Calculated properties

compound	symmetry	case	functional	result
CrV2CN2	Fmmm	-	DFT-HSE06	total magnetic moment per atom 0.16 μB per atom
Fe2Pd2Ni3	C2/m	ε_biax = -0.8% in the (001) plane	SOGGA	calculated bandgap energy 0.00 eV